Simulation summary

Calculations on a vacuum-separated ZrO2 (111) slab containing 3 cation planes and constructed from the nonpolar orthorhombic structure (space group Pbcn) (orientation given in the axes of a 5.0 × 5.6 × 5.2 Å cell, both faces clean) with one-shot HSE06 on r2SCAN+rVV10 orbitals and geometries (remark: not checked against measurements; the Pbcn crystal isn't quite a minimum; the film left that phase as it relaxed, and what it became depends on the search; the k-mesh can miss a band edge) yield a mean ionization potential (IP) of the top and bottom surfaces of 7.89 eV, an electron affinity averaged over both surfaces of 2.33 eV and a computed E_gap (counting any surface states) of 5.55 eV.

With r2SCAN + transition-state theory, we obtain for V_O defect in amorphous InGaZnO4 generated with a cooling rate of 270 K/ps (168-atom cell, configuration 6) (remark: a learned potential made the glass; not checked against measurements) an activation energy for defect diffusion (charge +2, 100–400 °C) of 1.36 eV and a log10 D0 (cm²/s), q = +2, 100–400 °C of -0.5.